Task: estimate the OFR2 result for F$_2$MnS$_6$ (C2/m, No. 12) (under biaxial strain of -3.6% in the (010) plane, other dimensions fixed).
Answer: total magnetic moment per atom 0.6 μ_B/atom

Q: What does r²SCAN give for zirconium vanadium germanide (ZrVGe) (I4/mmm, No. 139)?
A: The E$_{form}$ is -0.7 eV per atom.

Task: estimate the r2SCAN+D3(BJ)-ATM result for ordered Hf$_{0.25}$Ti$_{0.75}$O$_2$ (Immm, No. 71) (+1.6% uniaxial deformation along [100]).
Answer: average volume per atom 11 Å^3/atom

Q: What does WC give for Ni2Si (P63/mmc) (on the lattice of Pt2Si)?
A: The total magnetic moment per atom is 0.0 μ_B/atom.

Q: What does LDA+SOC give for Ti4PbSb (P-6m2)?
A: The D(E) averaged from about 0.2 eV below to about 0.2 eV above E$_F$ is 1.202 states/eV per atom.

Task: estimate the HSE result for francium sodium lithium selenide (Fr$_2$NaLiSe$_2$) (P$\bar{4}$m2, No. 115) (+3% uniaxial deformation along [100]).
Answer: calculated E$_{gap}$ 2.6 eV

Q: What does HSE give for Hg$_3$MgSSeTe$_2$ (Cm, No. 8)?
A: The calculated E$_{gap}$ is 0.6 eV.

Task: estimate the GGA-PBEsol result for potassium iron fluoride (KFeF$_6$) (R$\bar{3}$, No. 148) (lattice fixed to that of KOsF$_6$).
Answer: mean distance to the closest neighbouring atom 1.914 Å and mean bond length between the Fe site and its 6 nearest neighbours 1.773 Å